Simulation summary

| formula | space group | functional | mean distance from Li to its 6 nearest neighbours [Å] |
|---|---|---|---|
| orthorhombic FrNaLiP | #31 | GGA-PBEsol | 2.769 |